{"formula": "gaseous CH3Cl", "case": "10 Pa in a N2 background of 100 Pa", "xc": "unimolecular rate theory on ωB97M-V//PBE0-D3(BJ)", "remark": "this method missed its lab check on main-group rates", "log10 of an upper bound on the total one-step unimolecular decomposition rate in s⁻¹ at 100 °C": -36.1, "log10 of an upper bound on the total one-step unimolecular decomposition rate in s⁻¹ at 200 °C": -25.8, "log10 of an upper bound on the total one-step unimolecular decomposition rate in s⁻¹ at 300 °C": -19.2, "log10 of an upper bound on the total one-step unimolecular decomposition rate in s⁻¹ at 400 °C": -14.5}
{"formula": "MoP (molybdenum phosphide)", "sg": "P-6m2, #187", "case": "free-standing [0001] nanowire (d = 0.76 nm), 10-atom Mo5P5 repeat unit", "xc": "PBEsol on rescaled r2SCAN geometries", "remark": "this method missed its lab check on elements' work functions", "work function Φ [eV]": 4.33}